Calculated properties

the reaction CH3NCH* + O* → CH3NC* + OH* on Mo(111) by rev-vdW-DF2 (remark: this method missed its lab check) -> activation energy relative to the separately adsorbed reactants 0.77 eV